Within r2SCAN+rVV10, pristine rutile GeO2(110) after substitution of 2 Br for each of 2.8 O/nm² (1.07 nm² supercell) (remark: sensitive to the slab's thickness) is found to have a mean QTAIM (Bader) atomic charge of added Br bonded to 2 Ge of -0.39 e and an average Br–Ge distance for added Br with 2 bonded Ge neighbours of 2.458 Å.
4H-SiC(000-1) with a full H monolayer on the surface C atoms, after 1.0 nm⁻² of the H have been replaced by I (0.98 nm² supercell) was studied in r2SCAN+rVV10 (remark: on the hexagonally stacked one of this polytype's two terraces), where its mean QTAIM (Bader) atomic charge of added I bonded to 1 C equals -0.05 e and its average I–C distance for added I with 1 bonded C neighbours equals 2.192 Å.